Simulation summary

HfV2Ta6C6 in Immm, No. 71
functional: r2SCAN
volume: 12.6 Å³ per atom

YCrPt6 in P4/mmm, No. 123
functional: PBEsol
net magnetic moment: 0.31 μB per atom

ScPdGa in P-62m, No. 189
functional: PBEsol
computed band gap: 0.00 eV

MgZnSSe in P6_3mc, No. 186
functional: HSE06+BSE
median energy of the optical transitions: 5.850 eV

Nb2CoAl4 in Cm, No. 8, ferromagnetic (001) planes stacked antiferromagnetically
functional: r2SCAN+rVV10
net magnetic moment: 0.00 μB per atom

Sc2N3 in P-3m1, No. 164
functional: HSE06
computed band gap: 0.00 eV

Bi2Sb2SeTe5 in Cm, +3% shear strain between [100] and [010]
functional: rev-vdW-DF2
energy relative to the unstrained cell: 2.490 meV/atom
shear stress: 0.811 GPa

LaPd2Al2 in P4/nmm, No. 129, +1% equibiaxial strain in (001)
functional: PBEsol
computed band gap: 0.00 eV

GaPd6Te in P4/mmm, No. 123
functional: LDA
formation energy: -0.35 eV per atom

ScPdNiGa in P6_3mc, No. 186
functional: PET-OMat-S (machine-learned potential)
volume: 16.0 Å³ per atom

Ti3Mo3CN5 in P3m1, No. 156
functional: r2SCAN
density of states within about 0.4 eV of the Fermi level: 0.481 states/eV per atom

HfRuSi in P-62m, No. 189
functional: LDA
remark: doubtful: it includes the strain energy of another functional's geometry
formation energy: -0.96 eV per atom

ordered CoGa0.8Al0.2 in P4/mmm, No. 123, ε_[110] = +1.5%, uniaxial
functional: r2SCAN+rVV10
volume: 11.4 Å³ per atom

LiSb3O8 in P2_1/c, No. 14
functional: MACE-MPA-0 (machine-learned potential)
formation energy: -1.65 eV per atom

InAu2Al2P5 in C222_1, No. 20
functional: vdW-DF-C09
density of states within about 0.4 eV of the Fermi level: 0.397 states/eV per atom

CaLaIr4As4 in P4/mmm, No. 123
functional: LDA
density of states within about 0.2 eV of the Fermi level: 0.523 states/eV per atom

MoIr3 in Cmcm, No. 63
functional: HSE06
remark: doubtful: it includes the strain energy of another functional's geometry
formation energy: -0.39 eV per atom

Tl2BaCd2Se4 in C2/m, No. 12
functional: B3LYP
computed smallest direct gap: 2.634 eV

Ti2TaMo5 in P4_2/mmc, No. 131
functional: r2SCAN
volume: 15.9 Å³ per atom

Mg2HgZn2Se5 in I-4m2, No. 119
functional: r2SCAN-L
remark: doubtful: it includes the strain energy of another functional's geometry
formation energy: -0.89 eV per atom

C5H5NO3S in P2_1/c, No. 14, pressure: 2 GPa
functional: LDA
mean electron effective mass: 1.83 electron masses

Cu6InSn in P-6m2, No. 187, +1.5% equibiaxial strain in (0001)
functional: optPBE-vdW
volume: 15.1 Å³ per atom

C18H10Cl2O2Te2 in P2_1/c, No. 14
functional: DSH
computed smallest direct gap: 2.570 eV

TiPt2Ni in I4/mmm
functional: PBEsol
density of states within about 0.4 eV of the Fermi level: 0.806 states/eV per atom

Fe3CoAl4 in P4/mmm, No. 123, pressure: 4 GPa
functional: WC
density of states within about 0.2 eV of the Fermi level: 0.860 states/eV per atom
spin polarisation near the Fermi level: -65.57 %
largest spin moment on one atom: 0.722 μB

CuAsN2 in Fdd2, No. 43, I-4 ordered phase
functional: rev-vdW-DF2
remark: doubtful: it includes the strain energy of another functional's geometry
energy relative to the I-42d order: -0.020 meV/atom

Lu8AsP3Sb4 in I4/mmm
functional: r2SCAN
formation energy: -1.39 eV per atom

Sc3Ag2Cu in P-3m1, No. 164
functional: r2SCAN
density of states within about 0.4 eV of the Fermi level: 0.789 states/eV per atom
shear modulus (Hill average): 34.55 GPa
Young's modulus (Hill average): 91.99 GPa
elastic constant C11: 143.2 GPa
elastic constant C12: 69.97 GPa
elastic constant C13: 59.51 GPa

Rb3Cs3Cd6AsP5 in P31m
functional: SCAN0
computed smallest direct gap: 1.597 eV

tetrafluorobenzene in P2_1/c, No. 14, pressure: 2 GPa
functional: HSE06+D3(BJ)
remark: without LO-TO splitting
highest zone-center phonon frequency: 3287 cm⁻¹

A15 V3Sb in Pm-3n, No. 223
functional: PBEsol
formation energy: -0.28 eV per atom

GaAlPAs in Pmm2, No. 25
functional: PET-OMat-S (machine-learned potential)
volume: 22.2 Å³ per atom